B3LYP-D4/C-PCM with no outer waters gives [TeO2(HO2)(OH)3]²⁻ in aqueous solution (octahedral, singlet, ligand bound by 1 O, protonated at O; ligand, in any protonation state: peroxide) a bond length from Te to the ligand's O of 2.110 Å, a shortest bond length from Te to oxo of 1.875 Å, a longest bond length from Te to oxo of 1.883 Å, a shortest bond length from Te to hydroxide of 2.019 Å and a longest bond length from Te to hydroxide of 2.038 Å.